compound; space group; system; theory; remark; result
ZnGa6SnN8; P-42m, No. 111; -; PET-OMat-S (machine-learned potential); -; volume 12.3 Å³ per atom
Ba2As; I4/mmm, No. 139; -; HSE03; -; calculated band gap 0.00 eV
hexagonal GeSb4Te7; P-3m1; -; hybrid DFT (HSE06); -; calculated smallest direct gap 0.554 eV
GaB3N2Sb2; Imm2, No. 44; -; PET-OMat-S (machine-learned potential); doubtful: it includes the strain energy of another functional's geometry; formation energy 0.45 eV per atom
InGa3N3Sb; Pm; -; hybrid DFT (HSE06); without LO-TO splitting; highest zone-center phonon frequency 739 cm⁻¹
Zn3Mg2STe4; R3m; -; SevenNet-l3i5 (machine-learned potential); without LO-TO splitting; highest zone-center phonon frequency 319 cm⁻¹
Sr3CaBr8; I4/mmm; -1.5% uniaxial strain along [001]; B1WC; -; calculated band gap 5.05 eV
La4O; Pm-3m, No. 221; -; OFR2; -; density of states within about 0.2 eV of the Fermi level 1.189 states/eV per atom
Al2NP; P3m1, No. 156; +1% biaxial (0001) strain at constant perpendicular cell length; DFT (PBEsol); -; "energy relative to the unstrained cell 2.292 meV/atom; mean in-plane stress, positive in tension 2.488 GPa"
Mg3Zn3S2Se4; Cm; -; DFT (r2SCAN); -; "density 3.855 g/cm³; mean distance to the nearest neighbour 2.428 Å; lattice constant a 17.62 Å; lattice constant b 4.033 Å; lattice constant c 8.085 Å; β of the conventional cell 103.3 °"
Mg2ZnCdTi2O8; Imm2, No. 44; -; optB86b-vdW; -; calculated band gap 2.29 eV
BiAsS; C2/m; at 1 GPa; HSE06+D3(BJ); -; volume 23.6 Å³ per atom
BaSr2Ga3Sn3H3; R3, No. 146; -; MS0; -; mean electron effective mass 0.03 electron masses
YNiIn2; Cmcm, No. 63; -; optB88-vdW; -; density of states within about 0.4 eV of the Fermi level 0.499 states/eV per atom
CsRb3Na4Se2Te2; I4mm, No. 107; -; DFT (r2SCAN); -; mean electron effective mass 0.26 electron masses
HfTaB4; P6/mmm; -; DFT (PBEsol); -; "elastic constant C33 480.4 GPa; elastic constant C44 264.8 GPa; Poisson's ratio (Hill average) 0.180; longitudinal speed of sound in a polycrystal 7.153 km/s; transverse speed of sound in a polycrystal 4.468 km/s; elastic Debye temperature 695.4 K"